Computed values

Q: What does DFT-r2SCAN give for Mo5Cr (Cmmm)?
A: The product of resistivity and electron mean free path along the least favourable axis is 11.1 ×10⁻¹⁶ Ω m² and the spin polarization P of the electric current is -19 %.

Q: What does DFT-r2SCAN give for YPd2Ga4 (Pnma)?
A: The product of resistivity and electron mean free path along the least favourable axis is 40.1 ×10⁻¹⁶ Ω m².

Task: estimate the DFT-r2SCAN result for U2NpZrN4 (P2/m).
Answer: product of resistivity and electron mean free path along the least favourable axis 36.4 ×10⁻¹⁶ Ω m²

Task: estimate the DFT-r2SCAN result for V12AuGa3 (Pmmm, #47).
Answer: product of resistivity and electron mean free path along the least favourable axis 25.8 ×10⁻¹⁶ Ω m²

Task: estimate the DFT-r2SCAN result for LaNiPdSbAs (P4/nmm).
Answer: product of resistivity and electron mean free path along the least favourable axis 44.3 ×10⁻¹⁶ Ω m²

Task: estimate the DFT-r2SCAN result for MgTaB4 (P6/mmm, #191).
Answer: product of resistivity and electron mean free path along the least favourable axis 13.6 ×10⁻¹⁶ Ω m²

Q: What does DFT-r2SCAN give for HfZr2As2 (P4/mbm, #127)?
A: The product of resistivity and electron mean free path along the least favourable axis is 33.9 ×10⁻¹⁶ Ω m².

Task: estimate the DFT-r2SCAN result for BaYIn2 (P4/mmm, #123).
Answer: product of resistivity and electron mean free path along the least favourable axis 31.0 ×10⁻¹⁶ Ω m²

Task: estimate the DFT-r2SCAN result for Sc6Ge2SiTe3 (C2/m).
Answer: product of resistivity and electron mean free path along the least favourable axis 65.1 ×10⁻¹⁶ Ω m²

Q: What does DFT-r2SCAN give for U3Np2PuN6 (C2/m, #12)?
A: The product of resistivity and electron mean free path along the least favourable axis is 51.5 ×10⁻¹⁶ Ω m².

Task: estimate the r2SCAN+rVV10 result for CaLaSeS (R3m, #160).
Answer: product of resistivity and electron mean free path along the least favourable axis 25.9 ×10⁻¹⁶ Ω m²

Q: What does DFT-r2SCAN give for Ag6InGa2 (P-1, #2)?
A: The product of resistivity and electron mean free path along the least favourable axis is 18.3 ×10⁻¹⁶ Ω m².

Q: What does DFT-r2SCAN give for manganese(II) phosphide (Pnma, #62)?
A: The product of resistivity and electron mean free path along the least favourable axis is 56.4 ×10⁻¹⁶ Ω m².

Q: What does DFT-r2SCAN give for Mo2P3 (C2/m)?
A: The product of resistivity and electron mean free path along the least favourable axis is 50.9 ×10⁻¹⁶ Ω m².

Q: What does DFT-r2SCAN give for SrAu4In5 (C2/m)?
A: The product of resistivity and electron mean free path along the least favourable axis is 39.6 ×10⁻¹⁶ Ω m².

Task: estimate the DFT-r2SCAN result for SrPd2Au (R-3m, #166).
Answer: product of resistivity and electron mean free path along the least favourable axis 33.0 ×10⁻¹⁶ Ω m²